Calculated properties

## α-cristobalite SiO2(101) with 4.9 F per nm², ligand transfer F* + Zn(CH3)2 → CH3* + ZnF(CH3), which hands CH3 to a top Si atom (originally bonded to 3 O and 1 F), 1.63 nm² cell
ωB97M-V//r2SCAN+rVV10 with a CCSD(T) cluster correction results
remark: r2SCAN+rVV10 missed its lab check on barriers
E(TS) − E(adsorbed state): 1.28 eV
transition-state energy relative to the separated reactants: 0.91 eV
reverse barrier from the adsorbed products: 1.07 eV
highest overall barrier between any state and a later state, with the desorption step counted: 1.28 eV

## isolated neutral Zr–Hg diatomic system, lowest state found, a positive value means Hg is the positive end of the dipole
scalar-relativistic r2SCAN results
dipole moment at R = 1.4 Å: -2.35 D
dipole moment at R = 1.5 Å: -2.65 D
dipole moment at R = 1.6 Å: -2.67 D
dipole moment at R = 1.8 Å: -2.21 D
dipole moment at R = 2 Å: -1.62 D
dipole moment at R = 2.2 Å: -1.12 D